First-principles data

Formula  Space group  System  Functional  Remark  Result
GdAgTe2  P-421m  -  r²SCAN+rVV10  -  mean atomic volume 29.8 Å³ per atom
cubic BaSnO3  Pm-3m, cubic  -  r²SCAN+rVV10  -  STH level depth 0.95 eV; STH binding energy 0.218 eV
cubic Co4Al3Si  Im-3m, cubic  -  r2SCAN  -  bulk modulus K 200 GPa
hexagonal ScHfSn  P63/mmc, hexagonal  -  r2SCAN  -  bulk modulus K 95 GPa
Sr2Ru3O8  C2/m  -  r2SCAN  -  bulk modulus K 127 GPa
CaMnF5  C2/c  -  r²SCAN+U  -  bulk modulus K 74 GPa
triclinic Li5Ni3Mn2O10  P-1, triclinic  -  r²SCAN+U  -  crystallographic density Dx 4.70 g/cm³; energy above the convex hull of competing phases 20 meV atom⁻¹
cubic Sc3AuN  Pm-3m, cubic  -  HSE06  -  theoretical VBM–CBM gap 0.00 eV
rhombohedral Mg2RhZn3  R-3m, rhombohedral  -  r²SCAN+rVV10  -  area-averaged γ of the equilibrium crystal shape (ECS) 1.531 J m⁻²; percentage area of the main crystallographic form in the equilibrium habit 29 %; particle flatness (Wulff model) 1; Wulff shape elongation 1.15; particle sphericity from the Wulff construction 0.97; formation energy of a 5 nm nanoparticle -0.200 eV/atom
tetragonal TiCuGa2  P4/mmm, tetragonal  (111) facet  r2SCAN  -  E_vac − EF 4.35 eV
tetragonal ZnGa2SiN4  I-42m, tetragonal  -  r2SCAN  -  mean atomic volume 10.8 Å³ per atom
orthorhombic Mg5Zn2  Ibam, orthorhombic  interstitial H atom (H_i)  r2SCAN  in a cell of 14 atoms  binding energy (BE) of one additional H atom -0.22 eV; lattice volume expansion due to a single hydrogen interstitial 3.4 Å³
cubic Sc3Zn3O  Fd-3m, cubic  -  r2SCAN  -  bulk modulus K 111 GPa
orthorhombic ThNi5Si3  Cmcm, orthorhombic  (010) facet, treated as non-magnetic  r2SCAN  -  E_vac − EF 3.87 eV
B6O  R-3m  -  the study of doping limits (r²SCAN, against HSE06's band edges)  -  upper limit of the Fermi level under n-type doping, measured down from the CBM -1.13 eV; Fermi-level limit for hole doping, measured upward from the top of the valence band -1.18 eV
tetragonal Y2Sc2Ge2O  I4/mmm, tetragonal  treated as non-magnetic  r2SCAN  -  bulk modulus K 98 GPa